LAK on r2SCAN geometries run on amorphous In-Ga-Zn oxide (In:Ga:Zn = 5:1:3), Zn atom (neighbours O at 1.94, 2.01, 2.03 and 2.14 Å; nearest metal In at 2.71 Å; 2.43 Å from the defect) at an O vacancy holding one H (charge 0; as H on metal; the missing O was bonded to 2 In, 1 Ga and 1 Zn; nearest metals Ga at 2.0 Å, In at 2.1 Å, In at 2.2 Å, Zn at 2.4 Å and In at 3.4 Å) (remark: a learned potential made the glass; this form is never the stable one in HSE06) finished: site-projected s spin magnetisation (PAW sphere) = 0.011 electrons, l = 1 projected spin population in the atom's PAW augmentation sphere = 0.030 electrons, local d spin magnetization in the PAW sphere = 0.022 electrons
r2SCAN-D4//PBE0-D3(BJ) run on the gas-phase reaction BMe2(NEtMe) → BMe2(NHMe) + C2H4 (remark: not checked against measurements) finished: single-step barrier height in enthalpy at 298 K = 328.7 kJ mol⁻¹
RPBE//rev-vdW-DF2 run on the reaction SiH2I2* → SiHI2* + H* on Si-terminated Mo3Si(110) (remark: not checked against measurements) finished: reaction energy with each species adsorbed separately = 0.09 eV
HSE06-D3//r2SCAN+rVV10 run on Sn(NMe2)4 adsorbed on Si0.5Ge0.5(100), with OH on each dimer's Si and H on its Ge, on alternate sides of the row, coverage 0.82 per nm², reacted: SnC8H26N4 (with H2 from the surface, on Ge) (remark: not checked against measurements; one random arrangement of the alloy; other products may be lower) finished: reactive adsorption energy relative to the gas-phase molecule (negative = exothermic) = -2.28 eV
PBEsol ΔSCF on r2SCAN+rVV10 geometries run on clean Si-Co-Si trilayer-terminated CoSi2(111), surface Si atom (bonded to 3 Co, and to Cl and Mo of the adsorbate; 0.3 Å above the adsorbate-free surface's top heavy atom) beside reacted MoCl5 (split into Cl3Mo (on Co and Si), Cl (on Co and Si) and Cl (on Si)), coverage = 0.91/nm2 (remark: its lab check passed, but had no case like this; other products may be lower) finished: Fermi-referenced Si 2p3/2 XPS binding energy calibrated to a single measured peak = 99.67 eV, Si 2p3/2 core-level shift with respect to the substrate line = 0.09 eV
B2GP-PLYP-D3(BJ)//ωB97X-D3(BJ) run on gas-phase dissociative electron attachment e⁻ + SiH2(OiPr) → SiH2⁻ + OiPr (remark: not checked against measurements) finished: thermochemical threshold at 0 K = 2.86 eV
HSE06+rVV10 on r2SCAN+rVV10 geometries run on one Ca atom on free-standing monolayer 1H-WS2 with a vacancy of one W and three of its S neighbours (cut from the upper face) (remark: not checked against measurements; leaving the opening costs more) finished: penetration barrier from above, relative to the landing site = 1.17 eV, crossing barrier from the lower face to the upper face, with the landed adatom as initial state = 1.09 eV
LAK on r2SCAN geometries run on amorphous 1:1:2 indium-gallium-zinc oxide, Zn atom (bonded to 5 O at 1.94 to 2.18 Å), quenched structure 4, no defects (remark: such values missed their lab check; a learned potential made the glass) finished: C_Q (e²qQ/h) of ⁶⁷Zn = -11.9 MHz
r2SCAN+rVV10 run on In/Nb co-substituted HfO2 (monoclinic, P21/c) with cation fractions of 12.5% and 12.5%, respectively, stress-free, Hf24In4Nb4O64 SQS supercell, one configuration (remark: not checked against measurements) finished: average high-frequency dielectric constant ε∞ = 4.79
ωB97M-V//ωB97X-D3(BJ) run on the gas-phase dissociative electron attachment e⁻ + CFCl2I → CCl2I⁻ + F (remark: not checked against measurements) finished: thermochemical threshold at 0 K = 2.31 eV
B2GP-PLYP-D3(BJ)//ωB97X-D3(BJ) run on electron-impact ion-pair formation from gas-phase LaCl2Br giving LaClBr⁺ and Cl⁻ (remark: not checked against measurements) finished: thermochemical threshold at 0 K = 7.67 eV
r2SCAN-D4//ωB97X-D3(BJ) run on dissociative (e,2e) ionization of gas-phase Re(OH)3 to OH⁺ and neutral Re(OH)2 (remark: not checked against measurements; includes a large, rough spin-orbit shift; a ground state's spin is unsure) finished: thermochemical threshold at 0 K = 17.36 eV
RPBE//rev-vdW-DF2 run on the reaction CHCHCHCHC* → CHCHCHCH* + C* on Si-terminated tetragonal MoSi2(112) (remark: not checked against measurements; the surface itself rearranges) finished: reaction energy with each species adsorbed separately = 1.16 eV
HSE06 run on a Ga dangling bond (backed by three N) with added Cl near the interface of SiO2 on the polar faces of GaN, 0.7 Å into the GaN from interface 1, the Ga face, (0001), of GaN against SiO2 (remark: one site in one model; the site was built around H, so may be tight; a lower structure may be missing; the passivant doesn't stay bonded at the defect; the defect moves or rebonds away from this site; not checked against measurements) finished: energy cost of removing the bound Cl as a free atom with the Fermi energy at the valence band edge Ev of GaN = 1.00 eV
optB88-vdW//rev-vdW-DF2 run on the reaction NH3* → NH2* + H* on Ru(0001) precovered with 1.3 PhEt per nm², 1.59 nm² cell, PhEt: ethylbenzene (remark: not checked against measurements) finished: reaction energy with each species adsorbed separately = -0.13 eV
r2SCAN run on Σ25 (430)[001] symmetric tilt grain boundary in CsCl-type NiAl (remark: not checked against measurements; may depend on the cell's size) finished: γGB = 1.059 J/m², excess volume per unit interface area = 0.27 Å